Simulation summary

N12-SX run on Cs2MgSnTe4 (100) surface (space group I-42m, No. 121), 4.5 Å film finished: ionization energy = 5.48 eV
r2SCAN run on CaZnSn (001) surface (space group Pnma, No. 62), 7.9 Å film finished: mean NN distance = 2.834 Å, geometric slab thickness excluding atomic radii = 6.982 Å, separation of the closest pair of atoms = 2.640 Å